compound & space group & system & method & result \\
\hline
Sc2HfP2 & P4/mbm & (100) surface, 13.8 Å film & HSE12 & work function 3.9 eV \\
HfNTi$_{2}$ & Cmmm & - & mBEEF & near-Fermi-level density of states (DOS, window half-width ≈ 0.2 eV) 0.406 states/eV per atom; Fermi-surface average of v$_{F}$ 3.761 10⁵ m/s \\
Ba$_{2}$SeTe & P4/mmm & (110) facet, 16.9 Å thick layer & r²SCAN & E$_{surf}$ 0.3 J/m2 \\
Cu$_{2}$GeTe$_{4}$Tl$_{2}$ & Fmm2 & neutral point defect V$_{\mathrm{Te}}$ (site 2 of 2), 36-atom simulation cell, with respect to the elemental phases & PET-OMat-S (machine-learned potential) & E$_{f}$ 1.1 eV \\